Calculated properties

Formula, Space group, System, Theory, Remark, Result
amorphous InGaZnO_x (In/Ga/Zn molar ratio 1/2/1), -, "Zn atom (bonded to 4 O; 2.92 Å from the defect) at an O vacancy with one H 3.9 Å away (charge -1; as H on metal; the missing O was bonded to 2 Ga and 1 Zn; the metals nearest to the vacant site are Ga at 1.3 Å, Ga at 2.1 Å, In at 2.1 Å, Ga at 3.3 Å and Ga at 3.4 Å)", LAK on r2SCAN geometries, "such values missed their lab check; a learned potential made the glass; metals trap two of the electrons, and in HSE06 such forms are almost never as stable as charge +1", electric quadrupole interaction constant C_Q(⁶⁷Zn) -24.1 MHz
interstitial oxygen close to the interface of SiO2 with the (11-20) face of 4H-SiC, -, "1.7 Å into the 4H-SiC from interface 2, bonded to 3 Si at charge +2, bonded to 1 C + 1 Si at charge -2", HISS, one site in one model; a metastable level in HSE06; includes a wider rearrangement of the stack; the same calculation in HSE06 missed its lab check, 0/-1 trap level above the valence band edge of 4H-SiC 3.46 eV; -1/-2 trap level above the valence band edge of 4H-SiC 3.50 eV
Mo(C4H4O6)(H2O)3⁺ (aq), -, "octahedral, quartet, ligand bound by 1 alcohol OH and 2 carboxyl O, protonated at alcohol O and coordinated alcohol O; ligand, in any protonation state: L-tartrate", B3LYP-D4/C-PCM with no outer waters, -, length of the O–H bond to the most positive H atom 0.974 Å; zero-point energy 438.6 kJ mol⁻¹; Mo coordination number 6
wurtzite GaN, P63mc, "O on N's site next to interstitial H, net spin 1 μB at charge +1 and 0 μB at charge 0, in a metastable form at charge +1", HISS, one charge is never the lowest (negative U); the pair isn't bound at some charges; such values missed their lab check, "vertical transition energy for radiative electron capture, initial charge state +1 1.14 eV; vertical photoionization energy for electron emission from charge state 0 3.68 eV; vertical PL energy, valence band hole captured by the defect at q = 0 0.38 eV; vertical absorption energy for exciting a valence band electron to the defect at charge +1 2.92 eV"